At the r2SCAN+rVV10 level, a surface O atom (bonded to 3 Zr, and to Si of the adsorbate; 0.7 Å below the adsorbate-free surface's top heavy atom) beside intact adsorbed SiH2(NEt2)2 on pristine monoclinic ZrO2(-111) (coverage = 0.75/nm2) shows a shortest O–Zr bond of 2.24 Å, a longest O–Zr bond length of 2.32 Å and a surface–adsorbate O–Si bond length of 1.72 Å.